First-principles data

m-hafnium oxide, pair made of substitutional tin on the hafnium site and an oxygen vacancy defect, charge 0, on the O site with 3 Hf at 2.04 to 2.14 Å, atom: Hf with 6 O at 2.02 to 2.16 Å, 2.2 Å from the defect
functional: HSE06 ΔSCF on r2SCAN geometries
remark: such values missed their lab check, which had only other elements; the frozen core may make Hf's shifts 10 to 20% too large
E_B(Hf 4f) − E_B(Hf 4f, perfect crystal): 0.24 eV